DFT results

amorphous oxide with a metal composition of In:Ga:Zn = 1:4:1, O atom (bonded to 1 In, 2 Ga and 1 Zn; 3.91 Å from the defect) at an O vacancy holding two H (charge 0; as two H on metals; the missing O was bonded to 1 In, 1 Ga and 1 Zn; nearest metals Ga at 1.7 Å, Zn at 2.1 Å, In at 2.3 Å, Ga at 3.3 Å and Ga at 3.7 Å) by LAK on r2SCAN geometries (remark: such values missed their lab check; a learned potential made the glass) => electric quadrupole coupling constant C_Q of the O-17 nucleus 3.75 MHz
indium gallium oxide (amorphous, 1 In per 1 Ga), O atom (bonded to 1 In and 2 Ga; 3.78 Å from the defect) at an O vacancy (charge +2; the missing O was bonded to 3 Ga; nearest metals Ga at 2.2 Å, Ga at 2.2 Å, Ga at 2.8 Å, Ga at 2.9 Å and Ga at 3.5 Å) by HSE06 on r2SCAN geometries (remark: such values missed their lab check; a learned potential made the glass) => electric quadrupole coupling constant C_Q of the O-17 nucleus 4.96 MHz
amorphous phase of InGaZnO4 (3 K/ps quench), O atom (bonded to 3 In and 1 Ga; 3.21 Å from the defect) at interstitial H (charge -1; as H on metal; nearest metals In at 1.8 Å, Zn at 2.5 Å, Ga at 2.9 Å, In at 3.1 Å and Ga at 3.1 Å) by LAK on r2SCAN geometries (remark: such values missed their lab check; a learned potential made the glass; usually not the lowest form at this charge; includes a lasting rearrangement of the glass) => electric quadrupole coupling constant C_Q of the O-17 nucleus 2.16 MHz
amorphous oxide with a metal composition of In:Ga:Zn = 1:2:1, O atom (bonded to 1 In, 1 Ga and 1 Zn; to 3 Ga without the defect; 2.73 Å from the defect) at interstitial H (charge -1; as H on metal; nearest metals Ga at 1.5 Å, Ga at 2.6 Å, Ga at 2.8 Å, Ga at 3.4 Å and Zn at 3.4 Å) by LAK on r2SCAN geometries (remark: such values missed their lab check; a learned potential made the glass; usually not the lowest form at this charge; includes a lasting rearrangement of the glass) => electric quadrupole coupling constant C_Q of the O-17 nucleus -3.15 MHz